DFT results

Q: What does HSE06 on r2SCAN geometries give for an O atom (bonded to 1 In, 1 Ga and 1 Zn at 1.82 to 2.08 Å) in low-density amorphous InGaZnO4 (5.24 g/cm³) (defect-free, quenched sample 7) (remark: such values missed their lab check; a learned potential made the glass)?
A: The ¹⁷O quadrupole coupling constant (C_Q) is 4.59 MHz.

Task: estimate the DFT (PBEsol) result for perovskite SrSnO3 ((001) film at -2% biaxial strain, space group P21/m, pseudocubic axes a ≤ b, single domain at 0 K and fixed strain) (remark: not checked against measurements).
Answer: Tr(ε_static)/3 16.2, out-of-plane ε(0) 18.2, static dielectric constant ε0 in the a direction 14.6, b-axis static k value 15.8 and static permittivity parallel to the c axis 18.2

Q: What does r2SCAN+rVV10 give for polar orthorhombic (Pca21) ZrO2 with Sc on 12.5% of the cation sites and F on 6.25% of the anion sites (stress-free, one quasi-random Zr28Sc4O60F4 cell, single domain, axis 1 the long one and 3 along the polarization as counted from fluorite) (remark: not checked against measurements)?
A: The stiffness tensor element c44 is 83 GPa, the stiffness tensor element c55 is 85 GPa and the stiffness tensor element c66 is 117 GPa.

Task: estimate the HSE06-D3(BJ)//r2SCAN+rVV10 result for the reaction Ge2H6 → GeH2(GeH3)* + H* on Si0.5Ge0.5(100)-(2×1), with one Cl on each dimer atom (1.22 nm² cell) (remark: r2SCAN+rVV10 missed its lab check on barriers; a lower, reacted state exists; one random arrangement of the alloy).
Answer: activation energy Ea referenced to the adsorbed state 1.64 eV

Task: estimate the DFT (PBEsol) result for ZrPdSi (zirconium palladium silicide) (space group No. 62) (r2SCAN structure, axes b < a < c).
Answer: ballistic-limit conductance per cross-sectional area, current crossing the (001) plane 0.0494 ×10¹⁵ S/m², ballistic-limit conductance per cross-sectional area, current crossing the (100) plane 0.0507 ×10¹⁵ S/m², ballistic-limit conductance per cross-sectional area, current crossing the (010) plane 0.0623 ×10¹⁵ S/m², ballistic-limit conductance per cross-sectional area, current crossing the (110) plane 0.0615 ×10¹⁵ S/m², ballistic-limit conductance per cross-sectional area, current crossing the (101) plane 0.0500 ×10¹⁵ S/m² and ballistic-limit conductance per cross-sectional area, current crossing the (011) plane 0.0607 ×10¹⁵ S/m²

Q: What does LAK + Boltzmann transport with a constant mean free path give for the La-Pd compound La7Pd3 (space group No. 186) (r2SCAN structure) (remark: not checked against measurements)?
A: The three-axis average of the transverse orbital MR at a field-mean free path product of 100 T nm is 4.7 %, the three-axis average of the transverse orbital MR at a field-mean free path product of 1000 T nm is 130 %, the longitudinal orbital magnetoresistance Δρ/ρ at Bℓ = 100 T nm, averaged over three axes is 2.2 % and the longitudinal orbital magnetoresistance Δρ/ρ at Bℓ = 1000 T nm, averaged over three axes is 39 %.

Q: What does RPBE ΔSCF on r2SCAN+rVV10 geometries give for a Pt atom (in C8H12Pt; bonded to 3 C, and to Al and 2 Ru of the surface) of reacted Pt(MeCp)Me3 (split into C8H12Pt (on Al and Ru), CH3 (on Al and Ru) and H (on Ru)) on bare RuAl(110) (coverage 1.00 per nm²) (remark: not checked against measurements; other products may be lower; less sure for a transition metal in a compound)?
A: The core-level Pt 4f7/2 binding-energy shift (relative to Pt bonded to 8 C in gaseous Pt(MeCp)Me3, after adding the adsorbate-free surface's work function) is -2.11 eV.

Task: estimate the HSE06 on r2SCAN geometries result for a Zn atom (bonded to 4 O; 3.73 Å from the defect) at an O vacancy holding two H (charge +2; as one H on metal and a hydroxyl; the missing O was bonded to 3 In and 1 Zn; nearest metals Zn at 1.9 Å, In at 2.2 Å, In at 2.2 Å, In at 2.7 Å and Zn at 3.3 Å) in a-InZnO (In:Zn = 1:1) (remark: such values missed their lab check; a learned potential made the glass; the structure isn't a minimum in HSE06).
Answer: nuclear quadrupole coupling constant C_Q of ⁶⁷Zn 21.2 MHz

Task: estimate the ωB97M-V/SMD//B3LYP-D4 result for the aqueous cleavage of the Ge-O bond of GeF3-OSiH3 (a cluster model of SiGe's oxide) by H2O2 (keeping its O-O bond) (3 further explicit waters, etchant at 1 mol/L, associative path) (remark: this method missed its lab check).
Answer: free energy of the product complex with respect to the isolated reactants at 25 °C 3.1 kJ mol⁻¹

Task: estimate the RPBE//rev-vdW-DF2 result for the reaction Ni(EtCp)2(g) + 2 SiH3N(CH3)2(g) → NiSi2(s) + 2 cyclo[C(CCH2)CHCHCHCH](g) + 2 CH3NCH2(g) + 7 H2(g) (remark: this method missed its lab check, putting depositions too far uphill).
Answer: electronic energy change of the reaction, ΔE 6.09 eV, ΔG at 200 °C with each gas at 1 bar -0.07 eV, ΔG at 300 °C with each gas at 1 bar -1.10 eV and ΔG at 400 °C with each gas at 1 bar -2.14 eV

Q: What does ωB97M-V//ωB97X-D3(BJ) give for the gas-phase dissociation SnH3(OMe)⁻ → SnH3 + OCH3⁻ (remark: not checked against measurements; the ion is at best metastable)?
A: The D(0 K) is 1.74 eV.

Q: What does PBE0-D3(BJ) give for the gas-phase reaction La(dmp)3 → La(dmp)2 + dmp (dmp: 3-dimethylaminopropyl)?
A: The La-L bond length in the reactant (L = leaving ligand, bound through C) is 2.576 angstrom, the La-L bond length in the reactant (L = leaving ligand, bound through N) is 2.864 angstrom, the sum of Wiberg-Mayer bond orders to the leaving ligand is 0.90, the QTAIM charge of the leaving ligand in the reactant is -0.67 e and the vertical electronic dissociation energy (unrelaxed fragments) is 369 kJ mol⁻¹.

Q: What does DFT (PBEsol) give for the Σ19 (331)[1-10] symmetric tilt grain boundary in fcc Au (remark: the same calculation in r2SCAN missed its lab check)?
A: The grain boundary energy is 0.448 J m-2.

Task: estimate the DFT (PBEsol) result for a cluster of 2 Ir atoms on the clean Ti termination of TiN(111) (lowest form found, unreacted with the surface) (remark: the same calculation in r2SCAN+rVV10 missed its lab check; includes a change of the slab's own moment; the program warned about an electronic state; the slab's magnetism may be an artefact).
Answer: energy released per atom when isolated adatoms aggregate into the cluster (positive if exothermic) -0.03 eV and adatom detachment energy (one atom, final state an isolated adatom) -0.05 eV

Task: estimate the LAK on r2SCAN geometries result for heavily niobium-doped β-Ga2O3 (C2/m) with dopants occupying 8.33% of the gallium sites (3.2×10²¹ atoms/cm³) (periodic array of neutral dopants, site beside 6 O, at the undoped r2SCAN lattice, site symmetry m, no spin-orbit coupling) (remark: not checked against measurements; dopant states pin the Fermi level, so the carrier count is an estimate).
Answer: Nb-projected weight of the conduction-band edge 13 % and conduction band edge spin splitting (minority minus majority) -0.038 eV

Q: What does HSE06-D3(BJ)//r2SCAN+rVV10 give for the reaction OH* + aniline → NHPh* + H2O on amorphous Al2O3 film surface with an areal OH density of 7.2/nm² (1.11 nm² cell) (remark: r2SCAN+rVV10 missed its lab check on barriers; one patch of a glass that a learned potential made; the slab has a lower form)?
A: The activation energy Ea referenced to the adsorbed state is 1.60 eV and the ETS − E(separated reactants) is 0.09 eV.

Q: What does r2SCAN+rVV10 give for NMe3 adsorbed on Ir(111), with a quarter layer of O in fcc hollows (2×2) (coverage 0.98 per nm², intact)?
A: The shortest bond from adsorbate N to surface Ir is 2.29 angstrom, the largest Δd(C-N) on adsorption is 0.037 angstrom and the largest Δd(C-H) on adsorption is -0.010 angstrom.

Q: What does DFT (PBEsol) give for the H-F pair (H(i)–F(i)) in diamond-cubic Ge (space group No. 227) (at the measured lattice, charge 0, C3v symmetry, local vibrational mode: the 3rd highest of 3, a bend or wag of H across its bonds to Ge and Ge, 2-fold degenerate) (remark: the structure may be metastable in r2SCAN)?
A: The vibrational wavenumber in the harmonic approximation using a cell with 64 sites and a single k point is 351 cm-1.

Q: What does RPBE on r2SCAN+rVV10 geometries give for one Bi adatom on free-standing monolayer 1H-MoS2 with a 21.8° pentagon-heptagon tilt boundary containing Mo-Mo bonds (remark: not checked against measurements)?
A: The through-sheet diffusion barrier from where the atom lands is 3.94 eV.

Task: estimate the r2SCAN+rVV10 + transition-state theory with a kT/h prefactor result for a near-interfacial regular Zn-O bond in model 2 of the amorphous SiO2/InGaZnO4 stack, both layers being amorphous (0.1 Å into the amorphous SiO2 from interface 1, total charge 0, reaction: Zn-O + H2O → Zn-OH + H-O) (remark: one path at one site in one model; not checked against measurements).
Answer: common logarithm of the zero-point-corrected back-reaction rate in s⁻¹ at 125 °C 5.2 and common logarithm of the zero-point-corrected back-reaction rate in s⁻¹ at 400 °C 8.6

Task: estimate the DD-RSH-CAM result for Na on the Hf site (Na(Hf)) in o-HfO2 (space group No. 29) (remark: a charge may not be stable).
Answer: donor level (0/+1) above Ev 1.61 eV, donor level (0/+1) below Ec 5.49 eV, acceptor level (-1/0) above Ev 1.83 eV and acceptor level (-1/0) below Ec 5.27 eV

Task: estimate the r2SCAN+rVV10 result for anatase TiO2 co-doped with 1 Mg and 2 Sb on Ti sites per 8 formula units (lowest arrangement found, stress-free, space group P2) (remark: not checked against measurements).
Answer: O weight at the valence band maximum (VBM) 0.98 and normalized projection of the CBM onto Ti atoms 0.98

Task: estimate the r2SCAN-D4//ωB97X-D3(BJ) result for the gas-phase dissociation MoO2Me → Mo(O)Me + O (remark: not checked against measurements).
Answer: BDE at 0 K 6.76 eV

Q: What does ωB97X-D3(BJ) give for the reactant complex of the gas-phase silylation CuI + Si2H6 → Cu(SiH3) + SiH3I (singlet)?
A: The d(Si–I) for the bond formed by the reaction is 4.11 angstrom and the Si-I Mayer bond order (bond formed by the reaction) is 0.02.

Q: What does r2SCAN meta-GGA give for Si DB with Si_2O backbonding near the interface of ZrO2/SiO2/Si(001) (0.6 Å into the Si from interface 1, the upper (001) face of Si against SiO2, Fermi level at the VBM of Si, against H2 molecules) (remark: one site in one model; not checked against measurements)?
A: The defect formation energy from the H-passivated site, charge state +1 is 1.09 eV, the defect formation energy from the H-passivated site, charge state 0 is 1.21 eV and the defect formation energy from the H-passivated site, charge state -1 is 2.28 eV.

Task: estimate the rev-vdW-DF2//r2SCAN+rVV10 result for the reaction MoO2Cl2 → MoOCl2* + O* (dissociative adsorption) on bare Mo(110) surface (1.12 nm² cell) (remark: r2SCAN+rVV10 missed its lab check on barriers; a lower path may exist; other bonds change too).
Answer: activation energy from the start of the reaction path 0.02 eV, saddle-point energy relative to the separated reactants -4.42 eV and reverse barrier height Eb,rev 0.54 eV

Task: estimate the LAK on r2SCAN geometries result for an In atom (bonded to 5 O at 2.05 to 2.23 Å) in a-InZnO (In:Zn = 1:2) (defect-free, quenched sample 1) (remark: such values missed their lab check, which had only other elements; a learned potential made the glass).
Answer: C_Q(¹¹⁵In) 115 MHz

Task: estimate the r2SCAN meta-GGA result for a Ga atom (bonded to 4 O; 3.78 Å from the defect) at interstitial H (charge +1; as a hydroxyl; nearest metals Ga at 2.3 Å, Zn at 2.4 Å, Ga at 2.5 Å, Zn at 2.7 Å and Ga at 2.9 Å) in In-Ga-Zn oxide (amorphous, 1:2:1 metal atomic ratio) (remark: not checked against measurements; a learned potential made the glass; without the cell's charged background, about 0.2 eV higher per unit of positive charge; with the core hole its sign may differ).
Answer: initial-state Ga 1s core-level binding energy shift relative to the Ga average in the defect-free film 0.33 eV and initial-state contribution to the Ga 1s binding energy shift, referenced to the same atom with no defect present 0.02 eV

Q: What does DD-r2SCAN give for the Mg interstitial (Mg(i)) in diamond cubic Si (space group No. 227) (in its lowest form at each charge)?
A: The elastic dipole P at charge +2, Fermi level at the valence band maximum, with Pij = P δij (positive for expansion of the host) is 8.5 eV.

Q: What does RPBE//rev-vdW-DF2 give for the reaction SiBr4* → SiBr3* + Br* on Si-terminated ZrSi2(021) (axes c < a < b)?
A: The transition-state energy relative to the gas-phase reactant is 0.65 eV.

Task: estimate the r2SCAN meta-GGA result for polar orthorhombic (Pca21) ZrO2 with Y on 6.25% of the cation sites and Ta on 6.25% of the cation sites ((001) film at -2% biaxial strain, one quasi-random Zr28Y2Ta2O64 cell, single domain, axis 1 the long one and 3 along the polarization as counted from fluorite) (remark: not checked against measurements).
Answer: stiffness tensor element c11 426 GPa, stiffness tensor element c22 393 GPa, stiffness tensor element c33 402 GPa, stiffness tensor element c23 146 GPa, stiffness tensor element c13 133 GPa and stiffness tensor element c12 187 GPa

Q: What does rev-vdW-DF2 give for CH3CHCH3 on Si-terminated C54-TiSi2(111)?
A: The net adsorbate charge (Bader partitioning of the electron density) is -0.62 e, the work function change upon adsorption at one adsorbate per 1.36 nm² is -0.31 eV and the highest adsorbate normal-mode frequency (harmonic approximation) is 3002 cm-1.